Ti4CN [I-4m2, no. 119] by DFT (PBEsol) -> lattice constant a 4.163 Å, lattice constant c 8.810 Å, density 4.731 g/cm³, mean distance to the nearest neighbour 2.059 Å
NiPdPt2Si4 [Pm, no. 6] by DFT (PBEsol) -> volume 14.1 Å³/atom
HfPtS4 [P2/m], -0.75% biaxial strain in the (100) plane by PBE+D3(BJ) -> mean electron mass 0.42 m_e
SnMg4SiO8 [F-43m, no. 216] by r2SCAN meta-GGA -> volume 10.4 Å³/atom
Al3InAs4 [R3m, no. 160], +1.6% biaxial strain parallel to (0001), zero out-of-plane strain by DFT (PBE) -> mean distance to the nearest neighbour 2.516 Å, shortest distance from In to its first shell of neighbours 2.625 Å, longest distance from In to its first shell of neighbours 2.687 Å
Ni2TiHfSi4 [Pm, no. 6], uniaxial strain ε = +2% along [100] by DFT (PBEsol) -> density of states within about 0.2 eV of the Fermi level 0.563 states/eV per atom
FeCoPdNi [Pmmm], +3.6% shear strain between [001] and [100] by DFT (PBEsol) -> density of states within about 0.2 eV of the Fermi level 0.730 states/eV per atom, spin polarisation near the Fermi level -61.34 %, largest spin moment on one atom 2.847 μB, energy relative to the unstrained cell 6.420 meV/atom, shear stress 4.926 GPa
AuInO [Cmme, no. 67] by DFT (PBE) -> density 8.401 g/cm³, mean distance to the nearest neighbour 2.157 Å, lattice constant a 6.420 Å, lattice constant b 8.471 Å, lattice constant c 4.765 Å, mean distance from the Au site to its 2 nearest neighbours 2.034 Å